DFT (r2SCAN) run on TiSi2 (space group Fddd), P trapped at a vacancy of Si (remark: not checked against measurements; the lowest interstitial has a host atom off its site, which may take a high barrier to reach; in the undisturbed crystal it would dissolve less, bind to vacancies more strongly and perhaps move faster) finished: log10 of the vacancy concentration per host atom required to trap 50% of the P at 100 °C = -66.5, log10 of the vacancy concentration per host atom required to trap 50% of the P at 400 °C = -36.7, log10 of the vacancy concentration per host atom required to trap 50% of the P at 800 °C = -22.8
r2SCAN+rVV10 on rescaled r2SCAN geometries run on TaSi2 (space group P6222), P trapped at a vacancy of Ta (remark: not checked against measurements) finished: log10 of the vacancy concentration per host atom required to trap 50% of the P at 100 °C = -41.2, log10 of the vacancy concentration per host atom required to trap 50% of the P at 400 °C = -23.5, log10 of the vacancy concentration per host atom required to trap 50% of the P at 800 °C = -15.3